First-principles data

compound, space group, functional, volume [Å³/atom]
In2AsBi, I-42d, HSE, 33.0